Calculated properties

| Compound | Space group | System | Method | DOS near E<sub>F</sub> (about ±0.4 eV) [states/eV per atom] |
|---|---|---|---|---|
| La1 Pd6 Sc1 | #123 | Au incorporated on the Pd sublattice (Au<sub>Pd</sub>) (next to 8 Pd and 4 Sc), on 1 of 24 sublattice sites | DFT-HSE06 | 0.218 |